We ran r²SCAN on MgTa3Ru4 intermetallic in Pmmm and found that its shear modulus is 110 GPa, its tensile modulus is 285 GPa, its negative ratio of transverse to axial strain is 0.30, its D_calc is 13.1 g/cc, its bulk modulus is 237 GPa and its universal anisotropy index A^U is 0.04.
When CaTeO4 in Pbcn is calculated with r²SCAN, the shear modulus is 44.3 GPa, the tensile modulus is 115 GPa, the negative ratio of transverse to axial strain is 0.30, the D_calc is 4.63 g/cc, the bulk modulus is 91.7 GPa and the universal anisotropy index A^U is 0.72.
When V2Zn in Fmmm is calculated with r²SCAN, the shear modulus is 74.0 GPa, the tensile modulus is 193 GPa, the negative ratio of transverse to axial strain is 0.30, the D_calc is 6.92 g/cc, the bulk modulus is 164 GPa and the universal anisotropy index A^U is 0.53.
We ran r²SCAN on SmOs2B2 in Fddd and found that its shear modulus is 65.1 GPa, its tensile modulus is 177 GPa, its negative ratio of transverse to axial strain is 0.36, its D_calc is 12.4 g/cc, its bulk modulus is 208 GPa and its universal anisotropy index A^U is 0.91.
We ran r²SCAN on Sc2HfNi4Ge2Si2 in Immm and found that its shear modulus is 101 GPa, its tensile modulus is 250 GPa, its negative ratio of transverse to axial strain is 0.23, its D_calc is 7.43 g/cc, its bulk modulus is 156 GPa and its universal anisotropy index A^U is 0.06.
When the terbium palladium arsenide TbPdAs in Pnma is calculated with r²SCAN, the shear modulus is 54.9 GPa, the tensile modulus is 142 GPa, the negative ratio of transverse to axial strain is 0.30, the D_calc is 9.76 g/cc, the bulk modulus is 114 GPa and the universal anisotropy index A^U is 0.14.
We ran r²SCAN on Hf2WIn intermetallic in P4/mmm and found that its shear modulus is 67.7 GPa, its tensile modulus is 175 GPa, its negative ratio of transverse to axial strain is 0.29, its D_calc is 13.6 g/cc, its bulk modulus is 138 GPa and its universal anisotropy index A^U is 0.44.
When the magnesium copper germanide MgCu5Ge2 in P4/mmm is calculated with r²SCAN, the shear modulus is 25.3 GPa, the tensile modulus is 70.4 GPa, the negative ratio of transverse to axial strain is 0.39, the D_calc is 7.61 g/cc, the bulk modulus is 110 GPa and the universal anisotropy index A^U is 13.
When In2Te5(I) is calculated with r²SCAN+rVV10, the shear modulus is 10.5 GPa, the tensile modulus is 26.6 GPa, the negative ratio of transverse to axial strain is 0.27, the D_calc is 5.86 g/cc, the bulk modulus is 18.2 GPa and the universal anisotropy index A^U is 0.39.
When CoSbS2 in R-3m is calculated with r²SCAN, the shear modulus is 29.8 GPa, the tensile modulus is 80.9 GPa, the negative ratio of transverse to axial strain is 0.36, the D_calc is 5.37 g/cc, the bulk modulus is 94.6 GPa and the universal anisotropy index A^U is 5.7.
We ran r²SCAN on the hafnium palladium nitride Hf2PdN in Cmcm and found that its shear modulus is 72.9 GPa, its tensile modulus is 195 GPa, its negative ratio of transverse to axial strain is 0.34, its D_calc is 13.3 g/cc, its bulk modulus is 199 GPa and its universal anisotropy index A^U is 0.40.
When the barium platinum rhodium oxide Ba2Pt3RhO12 in R-3m is calculated with r²SCAN, the shear modulus is 59.2 GPa, the tensile modulus is 154 GPa, the negative ratio of transverse to axial strain is 0.30, the D_calc is 7.75 g/cc, the bulk modulus is 131 GPa and the universal anisotropy index A^U is 0.05.
When Zr4GaP in P4/mcc is calculated with r²SCAN, the shear modulus is 82.9 GPa, the tensile modulus is 204 GPa, the negative ratio of transverse to axial strain is 0.23, the D_calc is 6.66 g/cc, the bulk modulus is 126 GPa and the universal anisotropy index A^U is 0.28.
When MgNi5P2 in Immm is calculated with r²SCAN, the shear modulus is 68.6 GPa, the tensile modulus is 181 GPa, the negative ratio of transverse to axial strain is 0.32, the D_calc is 6.52 g/cc, the bulk modulus is 161 GPa and the universal anisotropy index A^U is 0.52.
When Ta2VC2 in R-3m is calculated with r²SCAN, the shear modulus is 172 GPa, the tensile modulus is 427 GPa, the negative ratio of transverse to axial strain is 0.24, the D_calc is 12.2 g/cc, the bulk modulus is 271 GPa and the universal anisotropy index A^U is 0.13.
When the strontium molybdenum nitride Sr3Mo2N6 in Imm2 is calculated with r²SCAN, the shear modulus is 29.7 GPa, the tensile modulus is 77.1 GPa, the negative ratio of transverse to axial strain is 0.30, the D_calc is 5.09 g/cc, the bulk modulus is 34.2 GPa and the universal anisotropy index A^U is 13.
We ran r²SCAN on the ytterbium nickel germanide YbNi2Ge2 in I4/mmm and found that its shear modulus is 47.1 GPa, its tensile modulus is 124 GPa, its negative ratio of transverse to axial strain is 0.32, its D_calc is 9.10 g/cc, its bulk modulus is 112 GPa and its universal anisotropy index A^U is 0.26.
When LaPd8 intermetallic in I4/mmm is calculated with r²SCAN, the shear modulus is 35.0 GPa, the tensile modulus is 97.2 GPa, the negative ratio of transverse to axial strain is 0.39, the D_calc is 11.1 g/cc, the bulk modulus is 145 GPa and the universal anisotropy index A^U is 1.8.
When La4Rh3Ge in Pmm2 is calculated with r²SCAN, the shear modulus is 14.1 GPa, the tensile modulus is 39.7 GPa, the negative ratio of transverse to axial strain is 0.41, the D_calc is 7.93 g/cc, the bulk modulus is 73.4 GPa and the universal anisotropy index A^U is 3.8.
We ran r²SCAN on the palladium zinc silicide Pd2ZnSi in Cmcm and found that its shear modulus is 45.6 GPa, its tensile modulus is 124 GPa, its negative ratio of transverse to axial strain is 0.36, its D_calc is 8.94 g/cc, its bulk modulus is 143 GPa and its universal anisotropy index A^U is 0.89.
When BaPd2In9 in P6/mmm is calculated with r²SCAN, the shear modulus is 5.8 GPa, the tensile modulus is 16.9 GPa, the negative ratio of transverse to axial strain is 0.45, the D_calc is 7.47 g/cc, the bulk modulus is 52.7 GPa and the universal anisotropy index A^U is 19.
We ran r²SCAN on the lanthanum molybdenum oxide La2Mo3O12 in C2/c and found that its shear modulus is 29.1 GPa, its tensile modulus is 75.0 GPa, its negative ratio of transverse to axial strain is 0.29, its D_calc is 4.87 g/cc, its bulk modulus is 57.1 GPa and its universal anisotropy index A^U is 0.50. When it is measured, the density is 4.77 g/cm³ (289 K).
When BaScF5 in Immm is calculated with r²SCAN, the shear modulus is 19.0 GPa, the tensile modulus is 51.5 GPa, the negative ratio of transverse to axial strain is 0.36, the D_calc is 3.39 g/cc, the bulk modulus is 57.8 GPa and the universal anisotropy index A^U is 16.
We ran r²SCAN on Ba2HfO4 in I4/mmm and found that its shear modulus is 62.2 GPa, its tensile modulus is 159 GPa, its negative ratio of transverse to axial strain is 0.28, its D_calc is 7.34 g/cc, its bulk modulus is 119 GPa and its universal anisotropy index A^U is 0.37.
We ran r²SCAN on Nb2Sn intermetallic in I4/mmm and found that its shear modulus is 84.6 GPa, its tensile modulus is 216 GPa, its negative ratio of transverse to axial strain is 0.28, its D_calc is 8.81 g/cc, its bulk modulus is 162 GPa and its universal anisotropy index A^U is 0.17.
We ran r²SCAN on Pd3AuSn2 intermetallic in P-3m1 and found that its shear modulus is 20.9 GPa, its tensile modulus is 59.6 GPa, its negative ratio of transverse to axial strain is 0.43, its D_calc is 12 g/cc, its bulk modulus is 137 GPa and its universal anisotropy index A^U is 2.0.
We ran r²SCAN on RbBrF6 in R-3m and found that its shear modulus is 7.9 GPa, its tensile modulus is 20.7 GPa, its negative ratio of transverse to axial strain is 0.31, its D_calc is 3.52 g/cc, its bulk modulus is 18.3 GPa and its universal anisotropy index A^U is 2.1.
We ran r²SCAN on Sr2Pd2Ga in Fdd2 and found that its shear modulus is 23.7 GPa, its tensile modulus is 62.0 GPa, its negative ratio of transverse to axial strain is 0.31, its D_calc is 6.26 g/cc, its bulk modulus is 54.2 GPa and its universal anisotropy index A^U is 0.22.
We ran r²SCAN+rVV10 on C10H12O4N2 in P-1 and found that its shear modulus is 10.3 GPa, its tensile modulus is 26.9 GPa, its negative ratio of transverse to axial strain is 0.30, its D_calc is 1.57 g/cc, its bulk modulus is 16.0 GPa and its universal anisotropy index A^U is 13.
We ran r²SCAN on YFeAl2 in Cmcm and found that its shear modulus is 51.5 GPa, its tensile modulus is 129 GPa, its negative ratio of transverse to axial strain is 0.25, its D_calc is 4.47 g/cc, its bulk modulus is 84.5 GPa and its universal anisotropy index A^U is 0.78.
When the copper fluoride Cu2F5 in P-1 is calculated with r²SCAN, the shear modulus is 28.4 GPa, the tensile modulus is 71.7 GPa, the negative ratio of transverse to axial strain is 0.26, the D_calc is 4.49 g/cc, the bulk modulus is 44.6 GPa and the universal anisotropy index A^U is 3.2.
When ZnNiSnF6 in P312 is calculated with r²SCAN+U, the shear modulus is 23.5 GPa, the tensile modulus is 64.2 GPa, the negative ratio of transverse to axial strain is 0.36, the D_calc is 4.75 g/cc, the bulk modulus is 76.4 GPa and the universal anisotropy index A^U is 1.1.